Q: What does harmonic transition-state theory on rev-vdW-DF2 give for the reaction Ru(C2H5)Cp(CO)2* → Ru(CH3CH)Cp(CO)2* + H* on Ru(0001) precovered with 5.0 C2H5 per nm² (1.59 nm² cell) (remark: this method missed its lab check on clean surfaces' barriers; the layer rearranges into a higher form than its reference, and a lower one may exist; the search may have missed a lower arrangement of the layer; may be too fast, as any rise to the separated fragments isn't counted)?
A: The lg(k_fwd/s⁻¹) at 200 °C is 8.3, the lg(k_fwd/s⁻¹) at 300 °C is 9.2 and the lg(k_fwd/s⁻¹) at 400 °C is 9.8.

Q: What does harmonic transition-state theory on RPBE//rev-vdW-DF2 give for dissociation of adsorbed Ir(cyclo[CCHCHCHCH])(C2H4)2 into Ir(C2H4)2* and cyclo[CCHCHCHCH]* on Ir(211) (remark: an adsorbate's ring lies on the surface, and has nearly left its metal; the barrier may be too low, as DFT didn't follow the whole path)?
A: The lg(k_fwd/s⁻¹) at 200 °C is 5.3, the lg(k_fwd/s⁻¹) at 300 °C is 6.5 and the lg(k_fwd/s⁻¹) at 400 °C is 7.4.

Task: estimate the harmonic transition-state theory on r²SCAN+rVV10//rev-vdW-DF2 result for the reaction CHNC* → CH* + CN* on Al/Ru-terminated RuAl(110) (remark: the same calculation in rev-vdW-DF2 missed its lab check on barriers; the slab's lower magnetic state isn't used).
Answer: lg(k_fwd/s⁻¹) at 200 °C 10.8, lg(k_fwd/s⁻¹) at 300 °C 11.2, lg(k_fwd/s⁻¹) at 400 °C 11.4 and log10 of the reverse rate constant in s⁻¹ at 300 °C, per site at unit coverages 0.0

Task: estimate the harmonic transition-state theory on optB88-vdW//rev-vdW-DF2 result for HCHO(ad) → CH2(ad) + O(ad) on Mo(110) with toluene precoverage 1.1 nm⁻² (cell cross-section 1.75 nm^2) (remark: the same calculation in rev-vdW-DF2 missed its lab check on clean surfaces' barriers).
Answer: lg(k_fwd/s⁻¹) at 200 °C 9.5, lg(k_fwd/s⁻¹) at 300 °C 10.2, lg(k_fwd/s⁻¹) at 400 °C 10.6 and log10 of the reverse rate constant in s⁻¹ at 300 °C, per site at unit coverages -4.5

Q: What does harmonic transition-state theory on RPBE//rev-vdW-DF2 give for the reaction Rh(C2H4)2(Cp)* → Rh(C2H4)2* + (Cp)* on Rh(211) precovered with 1.7 (Cp) per nm² (cell cross-section 1.78 nm^2) (remark: the layer rearranges into a higher form than its reference, and a lower one may exist; an adsorbate's ring lies on the surface, and has nearly left its metal; an adsorbed state may be short-lived; the saddle has no imaginary mode on a rigid slab; the search may have missed a lower arrangement of the layer; the saddle is mainly another motion than the bond's breaking; may be too fast, as any rise to the separated fragments isn't counted; the reactant is unbound in this method, so this means little)?
A: The lg(k_fwd/s⁻¹) at 200 °C is 13.0, the lg(k_fwd/s⁻¹) at 300 °C is 13.1 and the lg(k_fwd/s⁻¹) at 400 °C is 13.1.

Task: estimate the harmonic transition-state theory on rev-vdW-DF2 result for *CH3C(CH2)NH2 → *CH2C(CH2)NH2 + *H on NiAl(100) (Al-terminated) (remark: this method missed its lab check on barriers; a much lower path may exist).
Answer: lg(k_fwd/s⁻¹) at 200 °C 0.7, lg(k_fwd/s⁻¹) at 300 °C 2.9, lg(k_fwd/s⁻¹) at 400 °C 4.5, log10 of the reverse rate constant in s⁻¹ at 300 °C, per site at unit coverages 2.9 and log₁₀ of the surface reaction probability per collision from the gas phase at 300 °C 0.0

Q: What does harmonic transition-state theory on RPBE//rev-vdW-DF2 give for the reaction Ni(CH2CHCH2)(Cp)* → Ni(Cp)* + CH2CHCH2* on Ni/Si-terminated NiSi(111) precovered with 1.9 (Cp) per nm² (cell cross-section 1.54 nm^2) (remark: DFT didn't follow the whole path; may be too fast, as any rise to the separated fragments isn't counted)?
A: The lg(k_fwd/s⁻¹) at 200 °C is 12.1, the lg(k_fwd/s⁻¹) at 300 °C is 12.3, the lg(k_fwd/s⁻¹) at 400 °C is 12.5 and the log10 of the reactive sticking probability at 300 °C, assuming no blocking by the layer is -5.1.

Q: What does harmonic transition-state theory on RPBE//rev-vdW-DF2 give for loss of N(CH3)2 from adsorbed Al(N(CH3)2)(CH3)2, giving Al(CH3)2* + N(CH3)2* on Al-terminated D023-ZrAl3(110)?
A: The lg(k_fwd/s⁻¹) at 200 °C is 4.3, the lg(k_fwd/s⁻¹) at 300 °C is 5.9, the lg(k_fwd/s⁻¹) at 400 °C is 7.1, the log10 of the reverse rate constant in s⁻¹ at 300 °C, per site at unit coverages is 2.8 and the log₁₀ of the surface reaction probability per collision from the gas phase at 300 °C is -7.3.

Task: estimate the harmonic transition-state theory on optB88-vdW//rev-vdW-DF2 result for the reaction hfac* → CF2C(O)CHC(CF3)O* + F* on Al/Cu-terminated θ-CuAl2(101) (hfac: hexafluoroacetylacetonate) (remark: the same calculation in rev-vdW-DF2 missed its lab check on barriers; the surface itself rearranges).
Answer: lg(k_fwd/s⁻¹) at 200 °C 11.2, lg(k_fwd/s⁻¹) at 300 °C 11.5, lg(k_fwd/s⁻¹) at 400 °C 11.8 and log10 of the reverse rate constant in s⁻¹ at 300 °C, per site at unit coverages -1.8

Q: What does harmonic transition-state theory on r²SCAN+rVV10//rev-vdW-DF2 give for Co(CH3CH(CH3)NC(CH2)NCH(CH3)CH3)* → Co* + CH3CH(CH3)NC(CH2)NCH(CH3)CH3* on Co/Si-terminated CoSi2(110) (remark: the same calculation in rev-vdW-DF2 missed its lab check on barriers; the saddle has no imaginary mode on a rigid slab; the barrier may be too low, as DFT didn't follow the whole path)?
A: The lg(k_fwd/s⁻¹) at 200 °C is 2.3, the lg(k_fwd/s⁻¹) at 300 °C is 4.3, the lg(k_fwd/s⁻¹) at 400 °C is 5.6 and the log10 of the reverse rate constant in s⁻¹ at 300 °C, per site at unit coverages is -1.0.

Task: estimate the harmonic transition-state theory on optB88-vdW//rev-vdW-DF2 result for the reaction Mo(Cp)* → Mo* + (Cp)* on Mo/Si-terminated tetragonal MoSi2(110) (remark: the same calculation in rev-vdW-DF2 missed its lab check on barriers; DFT didn't follow the whole path).
Answer: lg(k_fwd/s⁻¹) at 200 °C -10.6, lg(k_fwd/s⁻¹) at 300 °C -6.7, lg(k_fwd/s⁻¹) at 400 °C -4.0 and log10 of the reverse rate constant in s⁻¹ at 300 °C, per site at unit coverages 10.2

Q: What does harmonic transition-state theory on r²SCAN+rVV10//rev-vdW-DF2 give for the reaction Hf(N(CH3)2)3(NH2)* → Hf(HN(CH3)2)(N(CH3)2)2(NH)* on Hf/N-terminated HfN(100) (remark: the same calculation in rev-vdW-DF2 missed its lab check on barriers)?
A: The lg(k_fwd/s⁻¹) at 200 °C is -2.1, the lg(k_fwd/s⁻¹) at 300 °C is 0.6, the lg(k_fwd/s⁻¹) at 400 °C is 2.5 and the log10 kr (s⁻¹) for the reverse reaction at 300 °C is 4.9.